DFT results

| Compound | System | Method | Result |
|---|---|---|---|
| protolytic elimination of HCl from ScCl3 + HI to form ScCl2I in the gas phase | - | ωB97X-D3(BJ) | length of the first reactant's scandium–chlorine bond undergoing reaction 2.27 Å; MBO of the reacting Sc–Cl bond in reactant 1 1.09; Hirshfeld atomic charge on scandium in reactant 1 0.70 e; reacting H-I bond distance in reactant 2 1.61 Å; MBO(H–I) for the reacting bond in the second reactant 0.99 |
| gaseous ScCl2⁻ | singlet, anion of: scandium dichloride | ωB97X-D3(BJ) | r(Sc-Cl) (center to ligand) 2.372 Å; Cl–Sc–Cl angle 179 ° |
| the reactant complex of the gas-phase ligand exchange ScCp2Cl + BH3 → ScHCp2 + BH2Cl | singlet | ωB97X-D3(BJ) | scissile Sc–Cl bond distance 2.35 Å; Mayer bond order (MBO) of the Sc–Cl bond cleaved during the reaction 1.05; scissile B–H bond distance 1.25 Å; Mayer bond order (MBO) of the B–H bond cleaved during the reaction 0.65; Sc–H distance (bond formed in the reaction) 1.95 Å; Mayer bond order of the Sc–H bond formed in the reaction 0.32 |
| gas-phase reaction of ScCl3 with CH3CH(CH3)OH to form Sc(CH3CH(CH3)O)Cl2 by proton transfer and HCl elimination | - | ωB97X-D3(BJ) | length of the first reactant's scandium–chlorine bond undergoing reaction 2.27 Å; MBO of the reacting Sc–Cl bond in reactant 1 1.09; Hirshfeld atomic charge on scandium in reactant 1 0.70 e; reacting H-O bond distance in reactant 2 0.96 Å; MBO(H–O) for the reacting bond in the second reactant 0.98 |
| gaseous ScCl2(OSiMe3) | - | PBE0-D3(BJ) | coordination bond length Sc-Cl, central atom to ligand 2.301 Å; coordination bond length Sc-O, central atom to ligand 1.832 Å; intrinsic atomic orbital charge on the central Sc 1.38 e; Bader partial charge on the Sc centre 2.05 e |
| gaseous ScCl3(NCMe) | name: (acetonitrile)trichloroscandium | ωB97X-D3(BJ) | r(Sc-Cl) (center to ligand) 2.292 Å; distance between the scandium and nitrogen atoms 2.238 Å; Cl–Sc–Cl angle 117 °; smallest Cl–Sc–N bond angle 100 °; largest angle subtended at Sc by Cl and N 101 ° |
| ScCl3 + SiH3 → ScCl2 + SiH3Cl (abstraction, gas phase) | - | ωB97X-D3(BJ) | length of the first reactant's scandium–chlorine bond undergoing reaction 2.27 Å; MBO of the reacting Sc–Cl bond in reactant 1 1.09; Hirshfeld atomic charge on scandium in reactant 1 0.70 e |
| reactant complex (RC) for the ligand-exchange reaction ScCl3 + AlH(CH3)2 → ScHCl2 + Al(CH3)2Cl in the gas phase | singlet spin state | ωB97X-D3(BJ) | scissile Sc–Cl bond distance 2.40 Å; Mayer bond order (MBO) of the Sc–Cl bond cleaved during the reaction 0.68; scissile Al–H bond distance 1.58 Å; Mayer bond order (MBO) of the Al–H bond cleaved during the reaction 0.97; Sc–H distance (bond formed in the reaction) 4.10 Å; Mayer bond order of the Sc–H bond formed in the reaction 0.00 |
| gaseous ScCl3(PH3) | name: trichloro(phosphine)scandium | ωB97X-D3(BJ) | r(Sc-Cl) (center to ligand) 2.290 Å; distance between the scandium and phosphorus atoms 2.678 Å; smallest angle between two Sc–Cl bonds at the same Sc atom 119 °; largest angle subtended at Sc by two Cl atoms 120 °; smallest Cl–Sc–P bond angle 94 °; largest angle subtended at Sc by Cl and P 95 ° |
| gaseous ScCl2(NH2) | - | PBE0-D3(BJ) | coordination bond length Sc-Cl, central atom to ligand 2.300 Å; coordination bond length Sc-N, central atom to ligand 1.941 Å; intrinsic atomic orbital charge on the central Sc 1.35 e; Bader partial charge on the Sc centre 2.01 e |
| the gas-phase silylation ScCl3 + SiH4 → Sc(SiH3)Cl2 + HCl | - | ωB97X-D3(BJ) | length of the first reactant's scandium–chlorine bond undergoing reaction 2.27 Å; MBO of the reacting Sc–Cl bond in reactant 1 1.09; Hirshfeld atomic charge on scandium in reactant 1 0.70 e; reacting H-Si bond distance in reactant 2 1.48 Å; MBO(H–Si) for the reacting bond in the second reactant 0.96 |
| ScCl3 + SiCl3 → ScCl2 + SiCl4 (abstraction, gas phase) | - | ωB97X-D3(BJ) | length of the first reactant's scandium–chlorine bond undergoing reaction 2.27 Å; MBO of the reacting Sc–Cl bond in reactant 1 1.09; Hirshfeld atomic charge on scandium in reactant 1 0.70 e |